DFT results

Q: What does WC give for a neutral vacant C site (Va_{C}) in C1 Cr1 S1 [Pmn2_1] (24 atoms per supercell, pure elements as reference) (remark: doubtful: it includes the strain energy of another functional's geometry)?
A: The defect formation energy is -1.01 eV.

Q: What does DFT-LDA give for the (100) surface of Zr2Si3Ge [C2] (4.5 Å film) (remark: doubtful: it includes the strain energy of another functional's geometry)?
A: The surface energy per unit area is 1.65 J/m^2.

Q: What does GGA-PBE give for As4 Ta5 [I4/m]?
A: The calculated energy band gap is 0.00 eV.

Q: What does DFT-LDA give for Na3LiCl4 [Pm-3m]?
A: The calculated energy band gap is 5.40 eV.

Task: estimate the r2SCAN meta-GGA result for the (001) alpha-cristobalite germanium dioxide surface [P4_12_12] (d_slab = 18.0 Å).
Answer: CBM depth below vacuum 5.55 eV

Task: estimate the GGA-PBEsol result for a 2D sheet of germanium monosulfide (GeS).
Answer: valence band maximum below the vacuum level 4.55 eV

Q: What does GGA-PBEsol give for a neutral Nb antisite on the Y site (Nb_{Y}) in Mo4 Nb1 Y1 [F-43m] (simulation box of 24 atoms)?
A: The mean outward displacement of first-shell atoms from the defect site is -0.029 Å and the maximum change in position of a host atom is 0.032 Å.

Task: estimate the SevenNet-l3i5 (machine-learned potential) result for the (11-20) ordered InP0.5Sb0.5 surface [R3m] (d_slab = 6.6 Å).
Answer: surface energy per unit area 0.37 J/m^2